CuBaSi (space group P6_3/mmc)
functional: r²SCAN+rVV10
density: 5.12 g/cm3
formation energy with respect to competing phases: 69 meV atom⁻¹
cohesive energy: 4.03 eV per atom
DOS(E_F): 0.67 per eV per atom